Calculated properties

G0W0@ωB97X-D3(BJ)//ωB97X-D3(BJ) gives gaseous C2F5CN (name: pentafluoropropionitrile) (remark: not checked against measurements) a binding energy of occupied level 15 (counted from the highest, with levels of like energy grouped) of 29.7 eV, a binding energy of occupied level 16 (counted from the highest, with levels of like energy grouped) of 39.5 eV and a binding energy of occupied level 18 (counted from the highest, with levels of like energy grouped) of 41.0 eV.